DFT results

We ran optB88-vdW on BaO₉Sn₃Sr₂ in P4/mmm and found that its conduction-band effective mass is 0.17 m_0. We ran PET-MAD-S 1.6 (machine-learned potential) on MnNbTaV₃ in R3m ((0001)-plane biaxial strain: +2%) and found that its elastic strain energy is 11.53 meV atom⁻¹ and its mean in-plane stress σ_∥ (positive = tensile) is 6.554 GPa. When CoHfNiSi₂ in P4₂/mmc is calculated with r2SCAN, the net magnetization is 0.22 μB per atom. We ran MACE-MPA-0 (machine-learned potential) on HfMoN₂ in P-6m2 (remark: doubtful: it relaxed to a cell whose proportions differ from the given one's by over 8%) and found that its bulk modulus B_0 is 209 GPa.